Computed values

We ran MACE-MPA-0 (machine-learned potential) on Nb₂MgO₆ in No. 12 and found that its shear modulus (Hill average) is 43.17 GPa, its Young's modulus (Hill average) is 113.3 GPa, its Poisson's ratio (Hill average) is 0.313, its longitudinal speed of sound in a polycrystal is 6.036 km/s, its transverse speed of sound in a polycrystal is 3.151 km/s and its elastic Debye temperature is 446.5 K.

We ran PBEsol on SrCaMgAsBi in No. 36 and found that its shear modulus (Hill average) is 22.78 GPa, its Young's modulus (Hill average) is 56.88 GPa, its Poisson's ratio (Hill average) is 0.248, its longitudinal speed of sound in a polycrystal is 3.728 km/s and its transverse speed of sound in a polycrystal is 2.157 km/s.

When K2SrCd2S4 in C2/m is calculated with PET-OMat-S+D3(BJ) (machine-learned potential), the shear modulus (Hill average) is 13.95 GPa, the Young's modulus (Hill average) is 35.84 GPa, the highest zone-centre vibration of the computed cell is 298.7 cm⁻¹, the Poisson's ratio (Hill average) is 0.285, the longitudinal speed of sound in a polycrystal is 3.598 km/s and the transverse speed of sound in a polycrystal is 1.974 km/s.

When Al₅N₄Sb in No. 160 is calculated with PET-MAD-S 1.6 (machine-learned potential) (remark: doubtful: the cell is unstable against strain in DFT), the shear modulus (Hill average) is 30.17 GPa, the Young's modulus (Hill average) is 82.89 GPa, the elastic constant C11 is 276.3 GPa, the elastic constant C12 is 103.3 GPa, the elastic constant C13 is 14.67 GPa and the elastic constant C33 is 203.3 GPa.

When Ca₂LiAsO in No. 123 is calculated with MACE-MPA-0 (machine-learned potential), the shear modulus (Hill average) is 44.58 GPa, the Young's modulus (Hill average) is 107.5 GPa, the elastic constant C11 is 117.0 GPa, the elastic constant C12 is 35.28 GPa, the elastic constant C13 is 32.95 GPa and the elastic constant C33 is 112.4 GPa.

When Hg₂MgSe₃ in No. 36 is calculated with PET-OMAD-S (machine-learned potential), the shear modulus (Hill average) is 12.14 GPa, the Young's modulus (Hill average) is 33.60 GPa, the highest zone-centre vibration of the computed cell is 271.6 cm⁻¹, the Poisson's ratio (Hill average) is 0.384, the longitudinal speed of sound in a polycrystal is 3.128 km/s and the transverse speed of sound in a polycrystal is 1.358 km/s.

We ran r2SCAN on Ge₄SSe₃ in No. 47 and found that its shear modulus (Hill average) is 47.76 GPa, its Young's modulus (Hill average) is 114.6 GPa, its Poisson's ratio (Hill average) is 0.200, its longitudinal speed of sound in a polycrystal is 4.864 km/s, its transverse speed of sound in a polycrystal is 2.978 km/s and its elastic Debye temperature is 351.7 K.

When L12 TiIr3 in Pm-3m is calculated with PET-OMAD-S (machine-learned potential), the shear modulus (Hill average) is 182.4 GPa, the Young's modulus (Hill average) is 453.9 GPa, the elastic constant C11 is 467.8 GPa, the elastic constant C12 is 209.2 GPa, the elastic constant C44 is 229.8 GPa and the Poisson's ratio (Hill average) is 0.244.

We ran PET-OMAD-S (machine-learned potential) on MgAg2GeS4 in I-4 and found that its shear modulus (Hill average) is 16.54 GPa, its Young's modulus (Hill average) is 45.56 GPa, its elastic constant C11 is 76.03 GPa, its elastic constant C12 is 56.61 GPa, its elastic constant C13 is 54.01 GPa and its elastic constant C33 is 75.97 GPa.

We ran SevenNet-l3i5 (machine-learned potential) on Ca₂SrBa₃F₆ in No. 12 (remark: doubtful: it relaxed to a cell whose proportions differ from the given one's by over 8%) and found that its shear modulus (Hill average) is 10.07 GPa, its Young's modulus (Hill average) is 27.74 GPa, its highest zone-centre vibration of the computed cell is 221.3 cm⁻¹, its Poisson's ratio (Hill average) is 0.378, its longitudinal speed of sound in a polycrystal is 3.903 km/s and its transverse speed of sound in a polycrystal is 1.731 km/s.

When Ir₄TiHf₃ in No. 44 is calculated with PET-OMat-S (machine-learned potential), the shear modulus (Hill average) is 45.54 GPa, the Young's modulus (Hill average) is 126.6 GPa, the highest zone-centre vibration of the computed cell is 226.8 cm⁻¹, the energy of mixing from TiIr and HfIr in the Cmmm structure is 19.68 meV/atom, the Poisson's ratio (Hill average) is 0.390 and the longitudinal speed of sound in a polycrystal is 3.911 km/s.

We ran PET-MAD-S 1.6+D3(BJ) (machine-learned potential) on MgCd3S2Te2 in Cm and found that its shear modulus (Hill average) is 14.21 GPa, its Young's modulus (Hill average) is 38.83 GPa, its Poisson's ratio (Hill average) is 0.366, its longitudinal speed of sound in a polycrystal is 3.694 km/s, its transverse speed of sound in a polycrystal is 1.698 km/s and its elastic Debye temperature is 186.1 K.

When Ag2MgSnCl6 in R3 is calculated with PET-MAD-S 1.6 (machine-learned potential), the shear modulus (Hill average) is 8.94 GPa, the Young's modulus (Hill average) is 24.92 GPa, the elastic constant C11 is 55.41 GPa, the elastic constant C12 is 35.29 GPa, the elastic constant C13 is 32.98 GPa and the elastic constant C33 is 43.00 GPa.

When alpha-MgH₂ (at 1.5 GPa) is calculated with r2SCAN, the shear modulus (Hill average) is 39.57 GPa, the Young's modulus (Hill average) is 97.13 GPa, the elastic constant C11 is 82.87 GPa, the elastic constant C12 is 45.68 GPa and the elastic constant C13 is 34.15 GPa.

When Mg₃CaSe₄ in No. 221 is calculated with PET-OMAD-S (machine-learned potential), the shear modulus (Hill average) is 38.73 GPa, the Young's modulus (Hill average) is 96.11 GPa, the highest zone-centre vibration of the computed cell is 265.7 cm⁻¹, the energy of mixing from MgSe and CaSe in the Fm-3m structure is 44.19 meV/atom, the Poisson's ratio (Hill average) is 0.241 and the longitudinal speed of sound in a polycrystal is 5.252 km/s.

We ran PET-MAD-S 1.6+D3(BJ) (machine-learned potential) on SnThK₂Se₄ in No. 10 and found that its shear modulus (Hill average) is 23.51 GPa, its Young's modulus (Hill average) is 57.52 GPa, its Poisson's ratio (Hill average) is 0.224, its longitudinal speed of sound in a polycrystal is 3.614 km/s, its transverse speed of sound in a polycrystal is 2.156 km/s and its elastic Debye temperature is 227.2 K.